First-principles data

HSE06 run on Ba2Zr3ReF20 (space group P1) finished: calculated min. direct gap = 5.20 eV
r²SCAN run on MgLa2BaO5 (space group Immm, orthorhombic), (0 1 3) surface plane finished: ionisation energy = 4.69 eV
an estimate of Ce³⁺'s light (r2SCAN+U ΔSCF and a learned potential's force constants) run on GdLiO2 (space group Pnma, orthorhombic) finished: predicted Stokes shift ΔS of the Ce³⁺ activator = 0.34 eV, estimated bandwidth of each component of the Ce³⁺ emission doublet at 300 K = 252 meV
HSE06 run on CaAsS3 (space group C2/m, monoclinic) finished: calculated band gap = 3.05 eV
r²SCAN run on Ir3NiPr2 (space group R-3m, rhombohedral), (10-11) surface plane, spin polarization neglected finished: work function = 2.99 eV
r²SCAN run on Ru2YSi (space group Cmcm, orthorhombic) finished: crystal density = 7.45 g/cm3, E_coh per atom = 6.03 eV/atom, D(EF) = 0.519 per eV per atom
r²SCAN run on Ni5Ge3 (space group C2/c, monoclinic) finished: bulk modulus B = 178 GPa
r²SCAN run on B2 WMo (space group Pm-3m) finished: elastic shear modulus = 143 GPa, Young's modulus E = 371 GPa
r²SCAN run on Sc6TeSe5 (space group P-6m2, hexagonal) finished: γ (most stable face and termination) = 0.71 J m⁻², WF of the most easily formed facet in its most stable termination = 3.82 eV
HSE06 run on Mg3Al2N4 (space group C2/c) finished: electron complexity factor (HSE06) = 1, HSE06 conduction-band effective mass in the light-mass direction = 0.29 mₑ, me* (HSE06, heaviest direction) = 0.31 mₑ, minimum vertical separation between the two lowest conduction bands near the CBM (HSE06) = 1.48 eV, assured Nv*K* for electrons (HSE06) = 1, assured conduction-band density of states effective mass at the HSE06 level = 0.29 mₑ
r2SCANh run on Sn7CaBa8O16 (space group P1, triclinic) finished: enthalpy of formation = -2.25 eV/atom
r2SCAN+rVV10 run on Al2Ba2Li15 (space group R-3m, rhombohedral) finished: elastic shear modulus = 10 GPa, Young's modulus E = 25 GPa